Within PBEsol on HSE06 geometries, Ga substituting for Ti paired with interstitial H in rutile titania (charge -1, spin 1/2, about C1 symmetry, nucleus: Ti with 6 O at 1.86 to 2.05 Å, 2.88 Å from the atom with the most spin) (remark: hardly checked against measurements for such a metal; much of the isotropic part may be the PAW potential's error; the orbital term is left out, and may be large) is found to have an A_iso(⁴⁷Ti) of 3.11 MHz.
Co substituting for Ti in antiferrodistortive strontium titanium oxide (charge +1, spin 1, about C1 symmetry, nucleus: Ti with 6 O at 1.84 to 2.11 Å, 3.96 Å from the atom with the most spin) was studied in PBEsol on HSE06 geometries (remark: hardly checked against measurements for such a metal; a lower, rearranged state exists; some of the distortion may be the host's own), where its A_iso(⁴⁷Ti) equals 0.00 MHz and its ⁴⁷Ti anisotropic hyperfine coupling b (A∥ = a + 2b) equals 0.11 MHz.